Hg4Zn3Te7 (Cm, #8), point defect Cu_Hg (site 4 of 4), 1 in 12 by GGA-PBEsol -> calculated highest occupied to lowest unoccupied eigenvalue gap 0.000 eV
GaBAs2 (P3m1), neutral As vacancy (next to 3 B and 1 Ga), 36-atom cell by GGA-PBEsol -> calculated highest occupied to lowest unoccupied eigenvalue gap 0.000 eV
PdSe6Cl2 (P21/c), Sb substituting for Se (site 1 of 3), 1 in 24 by LDA -> calculated highest occupied to lowest unoccupied eigenvalue gap 0.170 eV
VPt3S4Se4, point defect Fe_Pt (next to 3 S and 3 Se) in a sheet, 1 in 9 by BLYP (remark: doubtful: the moment doesn't fit the electron count, so bands are partly filled on this k-mesh) -> calculated highest occupied to lowest unoccupied eigenvalue gap 0.085 eV
Ta2Nb4As3P3 (C2) by r2SCAN0 -> calculated highest occupied to lowest unoccupied eigenvalue gap 0.142 eV
stannite-type Cu2CdGeTe4, point defect Bi_Te, 5% Bi by GGA-PBEsol -> calculated highest occupied to lowest unoccupied eigenvalue gap 0.000 eV
Mg2Cd2Se3Te (C2), Cu substituting for Cd, 1 in 8 by ωB97X -> calculated highest occupied to lowest unoccupied eigenvalue gap 4.970 eV, net spin magnetisation per cell 1 Bohr magnetons, largest local spin magnetic moment μ_spin 0.382 Bohr magnetons
keutschite (AgCu2AsS4), neutral point defect S_As, 40-atom cell by HISS -> calculated highest occupied to lowest unoccupied eigenvalue gap 0.891 eV, net spin magnetisation per cell 1 Bohr magnetons, largest local spin magnetic moment μ_spin 0.153 Bohr magnetons
Hf3Ti2Se8Te2, Cl substituting for Se (site 1 of 8) in a sheet, 1 in 16 by GGA-PBEsol -> calculated highest occupied to lowest unoccupied eigenvalue gap 0.000 eV
FeGe3 (P-1, #2) by LDA -> calculated highest occupied to lowest unoccupied eigenvalue gap 0.000 eV
Ag2VAsO6 (P-1), Cd substituting for Ag (3-fold site), 1 in 8 by DD-RSH-CAM -> calculated highest occupied to lowest unoccupied eigenvalue gap 2.794 eV, net spin magnetisation per cell 1 Bohr magnetons, largest local spin magnetic moment μ_spin 0.795 Bohr magnetons
In4Ga2PAs5 (C2), Pb substituting for In (next to 3 As and 1 P), 1 in 12 by LDA -> calculated highest occupied to lowest unoccupied eigenvalue gap 0.000 eV
orthorhombic MgSiN2 (Pna2_1, #33), point defect Mn_Si, 1 in 8 by r2SCAN+rVV10 -> calculated highest occupied to lowest unoccupied eigenvalue gap 0.715 eV
ordered Sn0.25Si0.25Ge0.5 (Pmm2, #25) by r2SCAN+rVV10 -> calculated highest occupied to lowest unoccupied eigenvalue gap 0.035 eV
ordered Sn0.25Ge0.25Si0.5O2 (P2, #3), point defect Fe_Sn, 1 in 4 by SCAN+rVV10 -> calculated highest occupied to lowest unoccupied eigenvalue gap 1.005 eV
Hg7Se3Te4 (Cm) by M06-SX -> calculated highest occupied to lowest unoccupied eigenvalue gap 0.089 eV
NaAuTe (P6_3/mmc, #194), point defect Zn_Au, 1 in 8 by r²SCAN -> calculated highest occupied to lowest unoccupied eigenvalue gap 0.000 eV
Hf3PtSe8 (P-3m1, #164), neutral point defect Hf_i, 36-atom cell by r²SCAN -> calculated highest occupied to lowest unoccupied eigenvalue gap 0.000 eV
CaBi2O6 (P-31m, #162), point defect La_Ca, 1 in 6 by GGA-PBEsol -> calculated highest occupied to lowest unoccupied eigenvalue gap 0.000 eV
CdCoC2O6 (R-3, #148), point defect N_O, 1 in 24 by HSE -> calculated highest occupied to lowest unoccupied eigenvalue gap 2.712 eV, net spin magnetisation per cell 13 Bohr magnetons, largest local spin magnetic moment μ_spin 2.792 Bohr magnetons
BaPbZr2O6 (Cm, #8), neutral point defect V_O (site 3 of 4), 30-atom cell by LC-ωPBE -> calculated highest occupied to lowest unoccupied eigenvalue gap 6.408 eV
ordered InAs0.75Sb0.25 (P1, #1), point defect Ge_Sb, 1 in 4 by LDA -> calculated highest occupied to lowest unoccupied eigenvalue gap 0.000 eV
SnPt3S4Se4 (Cm, #8), neutral point defect V_Pt (next to 3 S and 3 Se), 36-atom cell by rVV10 (remark: doubtful: the cell, or its vacuum, may be too small for this result) -> calculated highest occupied to lowest unoccupied eigenvalue gap 0.143 eV
Cd3Hg3SeTe5 (Cm), S substituting for Te (site 4 of 5), 10% S by GGA-PBEsol -> calculated highest occupied to lowest unoccupied eigenvalue gap 0.000 eV